vdW-DF-C09 gives Pd5PtGa2 [I4/mmm] a calculated energy band gap of 0.00 eV.